DFT results

According to MACE-MPA-0 (machine-learned potential), Ge (space group Cmmm, No. 65) has a max. Γ phonon freq. (computed cell) of 111.3 cm^-1.

At the r²SCAN level, L10 MnRh (space group P4/mmm) (remark: without LO-TO splitting) shows a highest optical phonon frequency at Γ of 233 cm^-1.

At the GFN1-xTB (tight binding) level, GaAlIn4N6 (space group Pm, No. 6) (-1% strain applied along the [100] axis) shows a wavenumber of the lowest-lying optical phonon at the Brillouin zone centre (negative if imaginary) of 61.65 cm^-1.

According to MS1, BiAl5As2Se3 (space group Pmm2, No. 25) has an average electron effective mass of 0.39 m0.

According to r²SCAN, ordered Ba1.5Sr0.5N2Cl (space group P1, No. 1) has an average DOS within approximately ±0.4 eV of the Fermi level of 0.398 states/eV per atom, a max. Γ phonon freq. (computed cell) of 1286 cm^-1 and a formation energy referenced to the C2/c phases of Sr2N2Cl and Ba2N2Cl of 7.582 meV/atom.

At the r²SCAN level, CuIrBa2 (space group R3m, No. 160) ((0001)-plane biaxial strain: -0.75%) shows an average DOS within approximately ±0.2 eV of the Fermi level of 0.516 states/eV per atom, an E_strain of 1.197 meV/atom and a ⟨σ∥⟩ (tension positive) of -0.734 GPa.

At the r2SCAN+SOC level, Hf2CSn MAX phase (space group P63/mmc) shows an average DOS within approximately ±0.2 eV of the Fermi level of 0.357 states/eV per atom.

According to r²SCAN, Ge5STe4 (space group R-3m) (remark: doubtful: the gap is so narrow that the bands may be crossed or inverted) has a theoretical band gap of 0.1 eV.

At the r2SCANh level, OsCs2O2Br4 (space group C2/m, No. 12) shows a theoretical smallest direct gap of 2.898 eV.

According to GGA-PBEsol, Mo2AlRbO8 (space group P-3m1, No. 164) has a wavenumber of the lowest-lying optical phonon at the Brillouin zone centre (negative if imaginary) of 23.99 cm^-1, a mean electronic dielectric constant ε∞ of 3.009, a zero-frequency electronic refractive index (directional average) of 1.734 and a signed birefringence (nε − nω) of -0.045.

According to r²SCAN, NbTiSi2 (space group C2/m, No. 12) has an atomic volume of 15 Å³/atom.

According to PET-MAD-S 1.6 (machine-learned potential), V2HfC2 (space group Immm, No. 71) has an atomic volume of 12 Å³/atom.

According to r²SCAN, IrNaCs2Cl6 (space group Fm-3m, No. 225) has a theoretical band gap of 1.9 eV.

At the r²SCAN level, Ca3As2P (space group P-62m, No. 189) shows an atomic volume of 26 Å³/atom.

At the r2SCAN+rVV10 level, ordered MoS0.5Se0.5Te (space group R3m, No. 160) ((0001)-plane biaxial strain: +2.4%) shows an a-axis length of 3.471 angstrom, a cell parameter along the c axis of 39.40 angstrom, a D_calc of 6.761 g/cm³, an avg. NN distance rNN of 2.580 angstrom, a shortest center-to-vertex distance in the Se coordination polyhedron of 2.554 angstrom and a largest Se–ligand distance in the first coordination shell of 2.554 angstrom.

According to PET-OMat-S (machine-learned potential), CuCa2SrBa (space group P4/mmm, No. 123) has a C44 of 7.38 GPa, a Hill-averaged Poisson ratio of 0.274, a speed of sound (longitudinal, polycrystalline) of 3.002 km/s, a vt (polycrystal) of 1.675 km/s and an elastic-constant Debye temperature TD of 159.6 K.

At the rVV10 level, ordered Sn2Te2Se0.5S0.5 (space group P2/m, No. 10) shows a compression modulus of 38 GPa.

According to LDA, Ta2P2TeSe (space group C2) has an average DOS within approximately ±0.4 eV of the Fermi level of 0.444 states/eV per atom.

At the HSE level, InPd2Pt (space group P4/mmm, No. 123) shows a compression modulus of 174 GPa.

According to SCAN, Heusler Fe2TiGe has an atomic volume of 12 Å³/atom.

According to vdW-DF2, ordered Ga0.5Al1.5NP (space group P3m1, No. 156) ((0001)-plane biaxial strain: +4.5%) (remark: without LO-TO splitting) has a highest optical phonon frequency at Γ of 643 cm^-1.

At the GGA-PBEsol level, VAg2PO6 (space group C2/m, No. 12) ((010)-plane biaxial strain: -2%) shows an E_strain of 3.708 meV/atom and a ⟨σ∥⟩ (tension positive) of -2.559 GPa.

According to BLYP, YAgO (space group P4/nmm) has a theoretical band gap of 0.0 eV.

According to HSE12s, Zn4PdSr (space group P-6m2, No. 187) has an atomic volume of 19 Å³/atom.

According to LDA, GaBP2 (space group P-4m2, No. 115) (+1% strain applied along the [001] axis) has a theoretical band gap of 0.2 eV.

According to GGA-PBEsol, CaGe (space group Cmcm, No. 63) ((001)-plane biaxial strain: -3%) has an atomic volume of 23 Å³/atom.

At the GGA-PBEsol level, Bi2SnZn (space group I-42d, No. 122) (+1.5% strain applied along the [001] axis) shows a wavenumber of the lowest-lying optical phonon at the Brillouin zone centre (negative if imaginary) of 26.24 cm^-1.

According to PBEsol+SOC, Mn2PrSiGe (space group Cmcm, No. 63) (remark: doubtful) has a magnetic moment per atom of 1.0 μ_B/atom.

At the r2SCAN+SOC level, RbNaBr2 (space group R-3m) shows an average electron effective mass of 0.36 m0.

At the MGGAC level, MgPbSSe (space group P-4m2, No. 115) shows an average electron effective mass of 0.49 m0.

At the r2SCAN50 level, ZrSn2S4Se2 (space group Cm) (+1.5% biaxial strain in the (010) plane) shows a theoretical smallest direct gap of 4.093 eV.

At the r²SCAN level, ordered In0.2Ga0.4Al0.4N (space group Cm, No. 8) shows an E_f of -0.9 eV per atom.